Simulation summary

* Ge<sub>2</sub>STe in Cm, #8, biaxially strained by +2% in the (001) plane: r²SCAN energy relative to the unstrained cell 2.746 meV/atom, mean in-plane stress, positive in tension 0.943 GPa
* HfC in Fm-3m, on the lattice of NbC: rSCAN density of states within about 0.2 eV of the Fermi level 0.121 states/eV per atom
* Fe<sub>2</sub>PtNi in P2/m, #10, [010] axis strained uniaxially by +3%: PBEsol density of states within about 0.2 eV of the Fermi level 0.976 states/eV per atom, spin polarisation near the Fermi level -62.68 %, largest spin moment on one atom 2.819 μB
* TaNbW<sub>2</sub>Se<sub>8</sub> in Pmm2, #25: r2SCAN+D3(BJ) density of states within about 0.4 eV of the Fermi level 0.333 states/eV per atom
* CrTeO6 in P4mm: WC (remark: doubtful) density of states within about 0.2 eV of the Fermi level 0.126 states/eV per atom
* rhombohedral KNbO<sub>3</sub>: r²SCAN (remark: doubtful) hole mass (harmonic mean over directions) 1.614 m_e
* NiSe, free-standing 2D crystal, biaxial in-plane strain ε = +1%: r²SCAN density of states within about 0.2 eV of the Fermi level 1.135 states/eV per atom
* Sn3WO8 in P2: PBE mean distance from the Sn site to its 7 nearest neighbours 2.367 Å
* MnZnBr<sub>4</sub> in P2/m, #10: rev-vdW-DF2 density 4.715 g/cm³, mean distance to the nearest neighbour 2.648 Å, lattice constant a 6.201 Å, lattice constant b 3.789 Å, lattice constant c 6.594 Å, β of the conventional cell 90.03 °
* SrFe<sub>2</sub>ZrO<sub>6</sub> in Imm2, #44, biaxially strained by +1% in the (001) plane: PBE density of states within about 0.2 eV of the Fermi level 0.613 states/eV per atom, spin polarisation near the Fermi level -52.99 %, largest spin moment on one atom 2.883 μB
* Sr2SnTiO6 in I4/m: PBEsol volume 12.5 Å³/atom
* Ge<sub>2</sub>SSe in R-3m, #166: r²SCAN volume 20.8 Å³/atom